First-principles data

According to ωB97M-V//ωB97X-D3(BJ), the gas-phase dissociative electron attachment e⁻ + nBuSH → CH3CH2CH2CHSH⁻ + H (parent molecule: 1-butanethiol) (remark: not checked against measurements) has a thermochemical reaction threshold ΔE(0 K) of 3.35 eV.
At the PBEsol (partly with r²SCAN force constants) + T-matrix and Boltzmann transport level, Pd on In's site in bixbyite In2O3 (Ia-3) (S6-symmetric In site, charge +1, no free-carrier scattering, 1e20 defects/cm³) (remark: the same calculation in r2SCAN missed its lab check on dopants that give free carriers; the defect's scattering is probably a little low) shows a lattice thermal conductivity at 300 K with defect scattering from force-constant changes only of 12.1 W m-1 K-1.
According to CCSD(T)//ωB97X-D3(BJ), the gas-phase dissociative electron attachment e⁻ + SnH3(OMe) → SnH2(OMe) + H⁻ (remark: not checked against measurements) has a thermochemical reaction threshold ΔE(0 K) of 2.44 eV.
According to ωB97M-V/SMD//B3LYP-D4, the cleavage of the Ge–Sn bond by aqueous F⁻ in the GeF3-SnH3 cluster model of GeSn (3 additional explicit water molecules, 1 M etchant, associative mechanism) (remark: this method missed its lab check; no saddle was found, so a constrained structure stands in for it) has an electronic energy of transition state 1 (germanium–fluorine bond formation) referenced to the infinitely separated reactants of -31.9 kJ/mol.
At the ωB97M-V//r²SCAN+rVV10 level, RuO4 adsorbed on a full inhibitor layer of CF3COOH (bound by CF3COOH + OH* → C2O2F3* + H2O; 3.4 per nm²), less one molecule per cell, on non-crystalline SiO2 with 4.1 surface OH groups per square nanometer (1.45 nm² surface unit cell) (remark: not checked against measurements; one patch of a glass that a learned potential made; the slab has a lower form) shows a non-dissociative adsorption energy (negative if bound) of -0.48 eV.
At the r²SCAN+rVV10//rev-vdW-DF2 level, the reaction AlHBr* → AlH* + Br* on Al-terminated Al3Ta(110) (remark: this method puts whole depositions too far uphill) shows a ΔE_rxn (species adsorbed separately) of 0.60 eV.
At the rev-vdW-DF2//r²SCAN+rVV10 level, the reaction Hf* + 4 Cl* + 2 Hacac(g) → Hf vacancy + HfCl2(acac)2(g) + 2 HCl(g) at a top Hf atom (originally bonded to 4 O and 3 Cl) on Cl-covered monoclinic HfO2(-111), 9.2 Cl atoms/nm² (surface unit cell of 1.31 nm²) (remark: r2SCAN+rVV10 missed its lab check on which materials etch; includes the strain of a crowded layer; may include a rearrangement of the surface) shows a ΔE_rxn per atom removed (overall reaction) of -0.02 eV.
According to transition-state theory on rev-vdW-DF2//r²SCAN+rVV10, the reaction Ga(CH3)3(g) + NH2* → NH(Ga(CH3)2)* + CH4(g) (exchange with a surface group; the two bonds swap partners) at a surface Al atom on H-passivated AlN(0001), except at the reaction site (75% H coverage of the top-layer atoms, H bonded to a neighbouring Al, lateral cell area 1.00 nm²) (remark: not checked against measurements; a lower path may exist; the surface rearranged as it relaxed) has a log rate (base 10, s⁻¹ per free site) with the gas at 1 Torr as the initial state, at 1100 °C of -2.9, a log rate (base 10, s⁻¹ per free site) with the gas at 1 Torr as the initial state, at 1350 °C of -2.3, a log rate (base 10, s⁻¹ per free site) with the gas at 1 Torr as the initial state, at 1600 °C of -1.9 and a log10 of the rate constant in s⁻¹ from the adsorbed state at 1100 °C of 7.5.
At the HSE06-D3(BJ)//r²SCAN+rVV10 level, the reaction NH2* + aniline → NHPh* + NH3 (surface group's replacement) on amorphous Si3N4 with 4.3 NH2 and 4.3 NH per nm² (1.16 nm² surface cell) (remark: not checked against measurements; its edge-sharing tetrahedra may be unusually reactive; one patch of a glass that a learned potential made) shows an E(separated products) − E(separated reactants) of -0.36 eV, a reaction energy from isolated reactants to adsorbed products (before desorption) of -0.88 eV and a ΔE for desorption of the volatile product of 0.52 eV.
According to RPBE//rev-vdW-DF2, TiCpCl adsorbed on Si-terminated C49-TiSi2(021) (axes a < c < b) (remark: the same calculation in rev-vdW-DF2 missed its lab check; the surface itself rearranges) has an E_f (vs. Ti(s), CH4(g), HCl(g), H2(g)) of 3.60 eV.
According to r²SCAN-D4//ωB97X-D3(BJ), the gas-phase dissociation ZrCpMe3 → ZrMe3 + Cp (remark: not checked against measurements) has a bond cleavage energy at 0 K of 4.20 eV.
At the B2GP-PLYP-D3(BJ)//ωB97X-D3(BJ) level, gaseous Cr(CO)5 (name: pentacarbonylchromium) (remark: not checked against measurements; the double hybrid and the other functionals disagree; spin-contaminated) shows an electron affinity (vertical) of 0.99 eV.